Cs2TeO3 in P321 / r2SCAN+rVV10 / energy above hull: 0.0 meV/atom / cohesive energy: 3.77 eV/atom / density: 4.76 g/cm³ / formation energy with spin-orbit coupling: -1.658 eV/atom
La2Pt4InSb3 in P-4m2 / r2SCAN / quadrupole coupling size (In): 174 MHz / highest NQR line (In): 29.1 MHz
C7H12N12O4S in P-1 / r2SCAN+rVV10 / volume: 10 Å³/atom
C14H20Se4 in P21/c / r2SCAN+rVV10 / mean Bader charge (C): -0.15 e / mean Bader charge (H): 0.02 e / mean Bader charge (Se): 0.41 e
Y2RuAg in P4/mmm / r2SCAN / plasma frequency: 4.79 eV / rms Fermi velocity: 6.10 ×10⁵ m/s / resistivity times mean free path: 13.9 ×10⁻¹⁶ Ω m² / lowest plasma frequency: 4.22 eV / highest plasma frequency: 5.77 eV / resistivity times mean free path along best axis: 10.1 ×10⁻¹⁶ Ω m²
AgZnIrF6 in P-31c / r2SCAN / bulk over shear modulus: 3.73 / longitudinal sound speed: 3.46 km/s / transverse sound speed: 1.54 km/s / mean sound speed: 1.73 km/s / Debye temperature: 213 K / minimum lattice thermal conductivity: 0.62 W/(m K)
Lu(ClO4)3·3H2O in P-1 / r2SCAN+rVV10 / mean electron effective mass: 0.65 m_e
BaNi4As3 in P4/mmm / r2SCAN / electrons per atom (filled shells, Ba 5p): 6.0 / band centre from the Fermi level (filled shells, Ba 5p): -14.03 eV / electrons per atom (filled shells, Ni 3d): 8.9 / band centre from the Fermi level (filled shells, Ni 3d): -2.13 eV / electrons per atom (filled shells, As 4s): 1.7 / band centre from the Fermi level (filled shells, As 4s): -11.85 eV
NbAuAl in P63/mmc / r2SCAN / nearest neighbours (Au–Al): 2.56 Å / nearest neighbours (Nb–Nb): 2.94 Å
Sc6Sb2P in P-62m / r2SCAN / electrons per atom (filled shells, Sc 3d): 2.0 / band centre from the Fermi level (filled shells, Sc 3d): -1.54 eV / electrons per atom (filled shells, Sb 5s): 1.5 / band centre from the Fermi level (filled shells, Sb 5s): -10.05 eV / electrons per atom (filled shells, Sb 5p): 4.0 / band centre from the Fermi level (filled shells, Sb 5p): -3.33 eV
SrHf7O15 in P-1 / HSE06 / theoretical least direct gap: 5.91 eV / theoretical band gap with spin-orbit coupling: 5.87 eV / theoretical least direct gap with spin-orbit coupling: 5.87 eV
WFeRhPt in I-4m2 / r2SCAN / mean Bader charge (W): 0.98 e / mean Bader charge (Fe): 0.50 e / mean Bader charge (Rh): -0.50 e / mean Bader charge (Pt): -0.99 e